DFT results

With DFT-r2SCAN, we obtain for ZrO2 in P42/nmc (+2.25% shear strain between [100] and [001]) an E(ε) − E(0) of 0.535 meV per atom and a shear stress of 0.666 GPa.

Calculations on orthorhombic calcium orthostannate in No. 55 ((001)-plane biaxial strain: +3%, cell clamped out of plane) with DFT-PBEsol yield an E(ε) − E(0) of 19.52 meV per atom and a mean in-plane stress σ∥ (positive = tensile) of 7.738 GPa.

With DFT (LDA), we obtain for full-Heusler ZrCo2Ga in Fm-3m (+2% biaxial strain in the (001) plane) (remark: doubtful) an E(ε) − E(0) of 6.333 meV per atom and a mean in-plane stress σ∥ (positive = tensile) of 3.311 GPa.

Calculations on orthorhombic Co3Pd4Ni in No. 25 (uniaxially strained by +0.5% along [010]) with EAM (force field) yield an E(ε) − E(0) of 0.183 meV per atom and a σ (uniaxial, tension positive) of 0.892 GPa.

With DFT-PBEsol, we obtain for monoclinic Mg2Ge2P3As in No. 6 (uniaxially strained by -3% along [001]) an E(ε) − E(0) of 3.521 meV per atom and a σ (uniaxial, tension positive) of -1.529 GPa.

Calculations on orthorhombic cesium lead bromide (-2.4% axial strain along [010] at fixed cross-section) with MACE-MPA-0 (machine-learned potential) yield an E(ε) − E(0) of 1.868 meV per atom and a σ (uniaxial, tension positive) of -0.616 GPa.

With r²SCAN+D3(BJ), we obtain for trigonal ordered PtS1.6Se0.4 in No. 164 (uniaxially strained by +3% along [1-100]) an E(ε) − E(0) of 8.325 meV per atom and a σ (uniaxial, tension positive) of 4.802 GPa.

With PET-MAD-S 1.6 (machine-learned potential), we obtain for rhombohedral W4Mo3 in No. 166 (-2.4% equibiaxial strain in (0001)) an E(ε) − E(0) of 22.68 meV per atom and a mean in-plane stress σ∥ (positive = tensile) of -9.778 GPa.

Calculations on cubic copper(I) tetracyanoborate in No. 215 (-2% equibiaxial strain in (110)) with PET-OMat-S (machine-learned potential) yield an E(ε) − E(0) of 1.658 meV per atom and a mean in-plane stress σ∥ (positive = tensile) of -0.862 GPa.

Calculations on triclinic Mo2O2ICl7 in No. 1 (+0.75% equibiaxial strain in (100)) with r²SCAN+rVV10 yield an E(ε) − E(0) of 0.198 meV per atom and a mean in-plane stress σ∥ (positive = tensile) of 0.314 GPa.

With DFT-PBEsol, we obtain for anti-CdCl2-type cesium oxide (+3% equibiaxial strain in (0001)) an E(ε) − E(0) of 4.556 meV per atom and a mean in-plane stress σ∥ (positive = tensile) of 0.727 GPa.

With MACE-MPA-0 (machine-learned potential), we obtain for Ca2ZnSb2 in C2/m (-1% biaxial strain in the (010) plane) an E(ε) − E(0) of 1.275 meV per atom and a mean in-plane stress σ∥ (positive = tensile) of -0.750 GPa.

With DFT (LDA), we obtain for CdI2-type hafnium diselenide (uniaxially strained by +3% along [1-100]) an E(ε) − E(0) of 7.731 meV per atom and a σ (uniaxial, tension positive) of 3.577 GPa.

With DFT-r2SCAN, we obtain for orthorhombic Pb2SnS3 in No. 59 (+1% equibiaxial strain in (001)) an E(ε) − E(0) of 2.049 meV per atom and a mean in-plane stress σ∥ (positive = tensile) of 1.284 GPa.

With DFT-PBEsol, we obtain for stannite Cu2CdSiTe4 (+2.4% equibiaxial strain in (110)) an E(ε) − E(0) of 9.380 meV per atom and a mean in-plane stress σ∥ (positive = tensile) of 2.287 GPa.

With rev-vdW-DF2, we obtain for orthorhombic AuAsS in No. 29 (-1.5% equibiaxial strain in (001)) an E(ε) − E(0) of 3.612 meV per atom and a mean in-plane stress σ∥ (positive = tensile) of -1.736 GPa.

With GFN1-xTB (tight binding), we obtain for monoclinic GaAl2P3 in No. 9 (uniaxially strained by -2% along [100]) an E(ε) − E(0) of 2.662 meV per atom and a σ (uniaxial, tension positive) of -2.008 GPa.

With DFT-r2SCAN, we obtain for Hg2Cd4S3Se3 in P3m1 (+1.6% biaxial strain in the (0001) plane, other dimensions held) an E(ε) − E(0) of 4.757 meV per atom and a mean in-plane stress σ∥ (positive = tensile) of 1.877 GPa.

Calculations on tetragonal TaW4Cr4 in No. 139 (-1% equibiaxial strain in (001)) with MACE-MPA-0 (machine-learned potential) yield an E(ε) − E(0) of 4.668 meV per atom and a mean in-plane stress σ∥ (positive = tensile) of -5.231 GPa.

With DFT-PBEsol, we obtain for cubic LaAlF6 in No. 225 (uniaxially strained by +2% along [110]) an E(ε) − E(0) of 1.027 meV per atom and a σ (uniaxial, tension positive) of 0.957 GPa.

With PET-OMat-S (machine-learned potential), we obtain for hexagonal gadolinium trihydride in No. 194 (+1% equibiaxial strain in (0001)) an E(ε) − E(0) of 1.463 meV per atom and a mean in-plane stress σ∥ (positive = tensile) of 2.278 GPa.

With PET-OMat-S (machine-learned potential), we obtain for tetragonal Sr2Pd4As3 in No. 119 (-0.5% equibiaxial strain in (001)) an E(ε) − E(0) of 0.352 meV per atom and a mean in-plane stress σ∥ (positive = tensile) of -0.453 GPa.

With DFT-PBEsol, we obtain for orthorhombic Au3In in No. 59 (+0.75% equibiaxial strain in (001)) (remark: doubtful) an E(ε) − E(0) of 1.013 meV per atom.

Calculations on orthorhombic ordered Hf0.2Ti0.8N in No. 71 (uniaxially strained by +1% along [010]) with PET-OMat-S (machine-learned potential) yield an E(ε) − E(0) of 1.353 meV per atom and a σ (uniaxial, tension positive) of 4.285 GPa.

With MACE-MPA-0 (machine-learned potential), we obtain for cubic lutetium fluoride in No. 221 (uniaxially strained by -1.2% along [001]) an E(ε) − E(0) of 1.816 meV per atom and a σ (uniaxial, tension positive) of -2.571 GPa.

Calculations on Co4PdCu in P-6 (+0.8% uniaxial strain along [11-20]) with SevenNet-l3i5 (machine-learned potential) yield an E(ε) − E(0) of 0.358 meV per atom and a σ (uniaxial, tension positive) of 1.218 GPa.

Calculations on orthorhombic MnPt7 in No. 65 (-0.75% equibiaxial strain in (001)) with SevenNet-l3i5 (machine-learned potential) yield an E(ε) − E(0) of 1.262 meV per atom and a mean in-plane stress σ∥ (positive = tensile) of -1.776 GPa.

Calculations on trigonal InGa3Tl4Se8 in No. 156 (+1% equibiaxial strain in (0001)) with r²SCAN+D3(BJ) yield an E(ε) − E(0) of 1.338 meV per atom and a mean in-plane stress σ∥ (positive = tensile) of 0.784 GPa.

With DFT-r2SCAN, we obtain for GeSi2 in P-3m1 (+2.4% biaxial strain in the (0001) plane, other dimensions held) an E(ε) − E(0) of 16.21 meV per atom and a mean in-plane stress σ∥ (positive = tensile) of 5.050 GPa.

Calculations on orthorhombic HfZr2PtAu2Al3 in No. 38 ((001)-plane biaxial strain: -4.5%, cell clamped out of plane) with SevenNet-0 (machine-learned potential) yield an E(ε) − E(0) of 77.21 meV per atom and a mean in-plane stress σ∥ (positive = tensile) of -16.64 GPa.

Calculations on laitakarite (Bi4Se3) in R-3m (+2.4% uniaxial strain along [11-20]) with r²SCAN+D3(BJ) yield an E(ε) − E(0) of 2.842 meV per atom and a σ (uniaxial, tension positive) of 1.226 GPa.

With PET-OMat-S+D3(BJ) (machine-learned potential), we obtain for monoclinic Ti2Sn3S5Se5 in No. 8 (+1.5% equibiaxial strain in (001)) an E(ε) − E(0) of 3.557 meV per atom and a mean in-plane stress σ∥ (positive = tensile) of 1.690 GPa.